According to HSE06-D3//r2SCAN+rVV10, ZnMe2 adsorbed on Si(100)-(2×1), with one Cl on each dimer atom (coverage 0.85 per nm², reacted: split into ZnCH3Cl (with Cl from the surface, unbound) and CH3 (on Si), 1 Zn-C bond opened) (remark: not checked against measurements; other products may be lower) has an adsorption energy of the reacted state relative to the gas-phase molecule (negative if exothermic) of -1.18 eV.